DFT results

## orthorhombic Y6Rh2In (Immm)
r2SCAN results
average Y Bader charge: 1.18 e
average Rh Bader charge: -2.39 e
average In Bader charge: -2.29 e

## RbNaAgBi (P21/m)
r²SCAN+rVV10 results
average Rb Bader charge: 0.72 e
average Na Bader charge: 0.79 e
average Ag Bader charge: -0.30 e
average Bi Bader charge: -1.21 e